* amorphous Ga₂O₃, Ga atom (bonded to 5 O; to 4 O without the defect; 3.69 Å from the defect) at an O vacancy (charge +2; the missing O was bonded to 3 Ga; nearest metals Ga at 2.0 Å, Ga at 2.2 Å, Ga at 2.6 Å, Ga at 3.1 Å and Ga at 3.4 Å): r2SCAN meta-GGA (remark: not checked against measurements; a learned potential made the glass; without the cell's charged background, about 0.2 eV higher per unit of positive charge; with the core hole its sign may differ) initial-state chemical shift of the Ga 1s binding energy from its mean in the defect-free film 0.53 eV, initial-state Ga 1s core-level binding energy shift relative to the same atom in the defect-free structure 0.62 eV
* amorphous oxide of Ga and Zn in the atomic ratio 2:1, Ga atom (bonded to 4 O; 3.14 Å from the defect) at interstitial H (charge +1; as a hydroxyl; nearest metals Ga at 2.4 Å, Zn at 2.4 Å, Ga at 2.6 Å, Ga at 3.1 Å and Ga at 3.3 Å): r2SCAN meta-GGA (remark: not checked against measurements; a learned potential made the glass; without the cell's charged background, about 0.2 eV higher per unit of positive charge; with the core hole its sign may differ) initial-state chemical shift of the Ga 1s binding energy from its mean in the defect-free film 0.29 eV, initial-state Ga 1s core-level binding energy shift relative to the same atom in the defect-free structure 0.13 eV
* amorphous oxide of Ga and Zn in the atomic ratio 5:1, Ga atom (bonded to 5 O; 3.26 Å from the defect) at interstitial H (charge -1; as H on metal; nearest metals Ga at 1.7 Å, Ga at 1.9 Å, Ga at 2.7 Å, Ga at 3.3 Å and Ga at 3.4 Å): r2SCAN meta-GGA (remark: not checked against measurements; a learned potential made the glass; usually not the lowest form at this charge; without the cell's charged background, about 0.2 eV higher per unit of positive charge; with the core hole its sign may differ) initial-state chemical shift of the Ga 1s binding energy from its mean in the defect-free film 0.26 eV, initial-state Ga 1s core-level binding energy shift relative to the same atom in the defect-free structure -0.14 eV
* amorphous oxide of In and Ga in the atomic ratio 3:1, Ga atom (bonded to 6 O; to 5 O without the defect; 2.66 Å from the defect) at interstitial H (charge -1; as a hydroxyl; nearest metals Ga at 2.7 Å, Ga at 2.7 Å, In at 2.8 Å, In at 2.8 Å and Ga at 3.2 Å): r2SCAN meta-GGA (remark: not checked against measurements; a learned potential made the glass; metals trap two of the electrons, and in HSE06 such forms are almost never as stable as charge +1; includes a lasting rearrangement of the glass; without the cell's charged background, about 0.2 eV higher per unit of positive charge; with the core hole its sign may differ) initial-state chemical shift of the Ga 1s binding energy from its mean in the defect-free film -0.28 eV, initial-state Ga 1s core-level binding energy shift relative to the same atom in the defect-free structure -0.48 eV
* amorphous oxide of Ga and Zn in the atomic ratio 1:1, Ga atom (bonded to 4 O; 2.57 Å from the defect) at an O vacancy (charge +2; the missing O was bonded to 2 Ga and 1 Zn; nearest metals Ga at 1.7 Å, Ga at 2.0 Å, Zn at 2.3 Å, Ga at 2.6 Å and Ga at 2.7 Å): r2SCAN meta-GGA (remark: not checked against measurements; a learned potential made the glass; without the cell's charged background, about 0.2 eV higher per unit of positive charge; with the core hole its sign may differ) initial-state chemical shift of the Ga 1s binding energy from its mean in the defect-free film 0.16 eV, initial-state Ga 1s core-level binding energy shift relative to the same atom in the defect-free structure 0.44 eV
* amorphous oxide of In and Ga in the atomic ratio 1:2, Ga atom (bonded to 4 O; to 5 O without the defect; 2.27 Å from the defect) at an O vacancy holding one H (charge +1; as H on metal; the missing O was bonded to 3 Ga; nearest metals Ga at 1.9 Å, Ga at 2.3 Å, Ga at 2.7 Å, Ga at 2.9 Å and Ga at 2.9 Å): r2SCAN meta-GGA (remark: not checked against measurements; a learned potential made the glass; without the cell's charged background, about 0.2 eV higher per unit of positive charge; with the core hole its sign may differ) initial-state chemical shift of the Ga 1s binding energy from its mean in the defect-free film -0.01 eV, initial-state Ga 1s core-level binding energy shift relative to the same atom in the defect-free structure 0.32 eV
* amorphous oxide with a metal composition of In:Ga:Zn = 3:2:1, Ga atom (bonded to 4 O; 3.58 Å from the defect) at interstitial H (charge +1; as a hydroxyl; nearest metals Zn at 2.4 Å, In at 2.6 Å, Zn at 2.8 Å, Ga at 3.2 Å and Ga at 3.4 Å): r2SCAN meta-GGA (remark: not checked against measurements; a learned potential made the glass; without the cell's charged background, about 0.2 eV higher per unit of positive charge; with the core hole its sign may differ) initial-state chemical shift of the Ga 1s binding energy from its mean in the defect-free film 0.20 eV, initial-state Ga 1s core-level binding energy shift relative to the same atom in the defect-free structure 0.29 eV
* amorphous oxide of In and Ga in the atomic ratio 2:1, Ga atom (neighbours O at 1.84, 1.86, 1.86 and 1.89 Å; nearest metal Ga at 3.02 Å), sample 8, generated by quenching, no defect introduced: r2SCAN meta-GGA (remark: not checked against measurements; a learned potential made the glass) initial-state chemical shift of the Ga 1s binding energy from its mean in the defect-free film 0.10 eV